DFT results

[DD-PBE0 on HSE06 geometries] quartz (SiO2) in P3221, trigonal, fluorine–magnesium complex (F(O)–Mg(Si)), charge 0, spin 1/2, about C1 symmetry, nucleus: O with 1 Si at 1.56 Å and 1 Mg at 1.82 Å, 3.16 Å from the atom with the most spin (remark: HSE06, which gave the structure, may spread the hole too far): a_iso(¹⁷O) = -0.93 MHz, ¹⁷O dipolar hyperfine coupling T (A∥ = a_iso + 2T) = -2.10 MHz, ¹⁷O nuclear quadrupole coupling e²Qq/h = -2.72 MHz, net unpaired spin inside the atomic Voronoi polyhedron = 0.010 electrons
[DFT-HSE06] monoclinic HfO2, boron in an interstitial position (B(i)), charge +2, spin 1/2, about C1 symmetry, nucleus: O with 1 B at 1.48 Å and 3 Hf at 2.20 to 2.26 Å, 1.48 Å from the atom with the most spin (remark: this charge is never the stable one): a_iso(¹⁷O) = -16.4 MHz, ¹⁷O dipolar hyperfine coupling T (A∥ = a_iso + 2T) = -6.10 MHz, ¹⁷O nuclear quadrupole coupling e²Qq/h = -3.12 MHz, ηQ = 0.39, net unpaired spin inside the atomic Voronoi polyhedron = 0.039 electrons, s-projected spin magnetization within the atom's PAW sphere = 0.002 electrons